## Tl2AsPF8 [C2, No. 5]
rev-vdW-DF2 results
calculated bandgap energy: 3.77 eV